Calculated properties

| Compound | Symmetry | Functional | Result |
|---|---|---|---|
| Tb5Tl3 | P6_3/mcm | r²SCAN | interband ε2 (3 eV) 8.0; interband ε2 (5 eV) 9.4 |
| MgPdTe | Pnma | r²SCAN | interband ε2 (0.5 eV) 6.6; interband ε2 (0.75 eV) 6.9; interband ε2 (1 eV) 7.6; interband ε2 (1.25 eV) 7.8; interband ε2 (1.5 eV) 9.2; interband ε2 (2 eV) 9.0 |
| Y2Sn | Pnma | r²SCAN | interband ε2 (3 eV) 11; interband ε2 (5 eV) 8.3 |
| Sr3AuAl3Si2 | P-62m | r²SCAN | interband ε2 (3 eV) 18; interband ε2 (5 eV) 4.7 |
| TaNb14Ir | Cmmm | r²SCAN | interband ε2 (3 eV) 18; interband ε2 (5 eV) 19 |
| ordered Ba0.5Sr0.5In | Pmm2 | r²SCAN | interband ε2 (3 eV) 8.7; interband ε2 (5 eV) 3.3 |
| Sc2Pd4Al3 | Cmce | r²SCAN | interband ε2 (0.5 eV) 76; interband ε2 (0.75 eV) 51; interband ε2 (1 eV) 38; interband ε2 (1.25 eV) 29; interband ε2 (1.5 eV) 22; interband ε2 (2 eV) 14 |
| Sc4BiSb2Te | P2/m | r2SCAN+rVV10 | interband ε2 (3 eV) 13; interband ε2 (5 eV) 7.3 |
| MgAgGa | P-6m2 | r²SCAN | interband ε2 (0.5 eV) 56; interband ε2 (0.75 eV) 46; interband ε2 (1 eV) 27; interband ε2 (1.25 eV) 14; interband ε2 (1.5 eV) 16; interband ε2 (2 eV) 33 |
| Sr2Pt4AgGa3 | P-4m2 | r²SCAN | interband ε2 (3 eV) 9.4; interband ε2 (5 eV) 4.5 |
| Pd13Tl9 | P-3m1 | r²SCAN | interband ε2 (3 eV) 8.7; interband ε2 (5 eV) 7.0 |
| Pu5Pt3 | P6_3/mcm | r²SCAN | interband ε2 (0.5 eV) 88; interband ε2 (0.75 eV) 61; interband ε2 (1 eV) 49; interband ε2 (1.25 eV) 40; interband ε2 (1.5 eV) 31; interband ε2 (2 eV) 25 |
| Pd6Ag2Sn | C2/m | r²SCAN | interband ε2 (3 eV) 9.1; interband ε2 (5 eV) 5.3 |
| YNiAs | P-6m2 | r²SCAN | interband ε2 (0.5 eV) 26; interband ε2 (0.75 eV) 2.1; interband ε2 (1 eV) 10; interband ε2 (1.25 eV) 16; interband ε2 (1.5 eV) 16; interband ε2 (2 eV) 12 |
| TaMo | P4/nmm | r²SCAN | interband ε2 (0.5 eV) 40; interband ε2 (0.75 eV) 37; interband ε2 (1 eV) 38; interband ε2 (1.25 eV) 31; interband ε2 (1.5 eV) 26; interband ε2 (2 eV) 26 |
| Mg2TaPt9 | P4/mmm | r²SCAN | interband ε2 (0.5 eV) 29; interband ε2 (0.75 eV) 32; interband ε2 (1 eV) 37; interband ε2 (1.25 eV) 33; interband ε2 (1.5 eV) 28; interband ε2 (2 eV) 42 |
| BaNiIn | C2/m | r²SCAN | interband ε2 (3 eV) 8.8; interband ε2 (5 eV) 4.3 |
| CaYPd4Ga2 | P-6m2 | r²SCAN | interband ε2 (0.5 eV) 114; interband ε2 (0.75 eV) 39; interband ε2 (1 eV) 16; interband ε2 (1.25 eV) 9.2; interband ε2 (1.5 eV) 7.8; interband ε2 (2 eV) 8.0 |
| ordered BiSb0.5As0.5 | R3m | r2SCAN+rVV10 | interband ε2 (3 eV) 27; interband ε2 (5 eV) 4.9 |
| Sc9Ni5Ge8 | Immm | r²SCAN | interband ε2 (0.5 eV) 40; interband ε2 (0.75 eV) 39; interband ε2 (1 eV) 32; interband ε2 (1.25 eV) 25; interband ε2 (1.5 eV) 22; interband ε2 (2 eV) 17 |
| Sr3RhCu | P2_1/m | r²SCAN | interband ε2 (3 eV) 7.2; interband ε2 (5 eV) 2.5 |
| Sc2Zn16Ga | R3m | r²SCAN | interband ε2 (3 eV) 26; interband ε2 (5 eV) 5.0 |
| Sc5Ga2Sn2 | Cmce | r²SCAN | interband ε2 (0.5 eV) 52; interband ε2 (0.75 eV) 43; interband ε2 (1 eV) 41; interband ε2 (1.25 eV) 33; interband ε2 (1.5 eV) 23; interband ε2 (2 eV) 12 |
| La4ON3 | Cmmm | r²SCAN | interband ε2 (3 eV) 3.0; interband ε2 (5 eV) 4.4 |
| VFeZn | I4mm | r²SCAN | interband ε2 (3 eV) 17; interband ε2 (5 eV) 9.1 |
| ordered Ba0.5Ca0.5Ga2 | Immm | r²SCAN | interband ε2 (3 eV) 15; interband ε2 (5 eV) 7.0 |
| NiP4 | P2_1/c | r²SCAN | interband ε2 (0.5 eV) 38; interband ε2 (0.75 eV) 26; interband ε2 (1 eV) 22; interband ε2 (1.25 eV) 16; interband ε2 (1.5 eV) 11; interband ε2 (2 eV) 8.7 |
| Sr3Ru4Ga4 | I-43m | r²SCAN | interband ε2 (0.5 eV) 65; interband ε2 (0.75 eV) 68; interband ε2 (1 eV) 48; interband ε2 (1.25 eV) 41; interband ε2 (1.5 eV) 27; interband ε2 (2 eV) 12 |
| SrMg2Pd2Sn2 | R-3m | r²SCAN | interband ε2 (0.5 eV) 67; interband ε2 (0.75 eV) 41; interband ε2 (1 eV) 29; interband ε2 (1.25 eV) 17; interband ε2 (1.5 eV) 11; interband ε2 (2 eV) 5.2 |
| Zr3Ni2 | P4/mbm | r²SCAN | interband ε2 (0.5 eV) 103; interband ε2 (0.75 eV) 66; interband ε2 (1 eV) 61; interband ε2 (1.25 eV) 42; interband ε2 (1.5 eV) 32; interband ε2 (2 eV) 20 |
| La2Ni4CuSb3 | P-4m2 | r²SCAN | interband ε2 (3 eV) 8.6; interband ε2 (5 eV) 8.5 |
| IrPd3Sn4 | Pm | r²SCAN | interband ε2 (3 eV) 14; interband ε2 (5 eV) 9.1 |